Simulation summary

r2SCAN gives Ba3LaRhO6 (R-3c) an elastic stiffness C11 of 155 GPa, an elastic stiffness C12 of 70.4 GPa, an elastic stiffness C13 of 66.5 GPa, an elastic stiffness C33 of 219 GPa, an elastic stiffness C44 of 50.6 GPa and an elastic stiffness C14 of 5.4 GPa.